First-principles data

TiTa5Nb2 (I4/mmm) / DFT-r2SCAN / lightness (L*): 71 / a* value: 10 / CIELAB b*: -3 / C* value in CIELAB color space: 10
Y2C2Se (C2/c) / DFT-r2SCAN / lightness (L*): 68 / a* value: 7 / CIELAB b*: 10 / C* value in CIELAB color space: 13